DFT results

At the PBE level, Sb-site Si in filled skutterudite Fe4LaSb12 (8.33% Si-doped) shows a net spin magnetic moment per cell of 1.868 Bohr magnetons and a max. atomic spin moment ms of 0.675 Bohr magnetons. According to PBEsol, Mn2IrAu (space group P4/mmm) (remark: not the ground state) has an a-axis length of 2.797 Å, a c-axis lattice parameter of 7.318 Å, a density of 14.48 g/cm3, a mean nearest-neighbour distance of 2.651 Å and a min. internuclear distance of 2.607 Å.